Simulation summary

hexagonal MnCo<sub>5</sub> (space group P-62m, No. 189) by HSE06 (remark: doubtful: it relaxed to a cell whose proportions differ from the given one's by over 8%) → calculated E<sub>g</sub> 0.00 eV
rhombohedral potassium hexafluorotantalate (KTaF<sub>6</sub>) (space group R-3m, No. 166), same cell size and shape as TlTaF<sub>6</sub> by HSE06 → calculated E<sub>g</sub> 8.42 eV
rhombohedral Sr<sub>6</sub>Ca<sub>2</sub>N<sub>4</sub>Se (space group R3m, No. 160), biaxially strained by +1.6% in the (0001) plane by SCAN+rVV10 → calculated E<sub>g</sub> 0.55 eV
Li2In2SeS3 (space group C2) by HSE06 → calculated E<sub>g</sub> 3.06 eV
zinc metasilicate ilmenite, at 10 GPa by LDA+U → calculated E<sub>g</sub> 4.71 eV
tetragonal MoCr<sub>7</sub> (space group I4/mmm, No. 139), biaxially strained by +2% in the (001) plane by r2SCAN → calculated E<sub>g</sub> 0.00 eV
delta-WN (space group P-6m2), +1.5% shear strain between [0001] and [1-100] by r2SCAN → calculated E<sub>g</sub> 0.00 eV
cubic ScAuZnIn (space group F-43m, No. 216) by SCAN+rVV10 → calculated E<sub>g</sub> 0.00 eV